crystal  symmetry  method  V/N [Å3/atom]
SnGe₄Si  P3m1  r²SCAN  24